r2SCAN meta-GGA gives tetragonal Y2CoPdC in #123 a D(E) averaged from about 0.2 eV below to about 0.2 eV above EF of 0.449 states/eV per atom.